Computed values

Li2CoN (P21/c) / r2SCAN meta-GGA / density: 3.33 g/cm³ / energy above competing phases: 7 meV/atom / cohesive energy: 3.54 eV/atom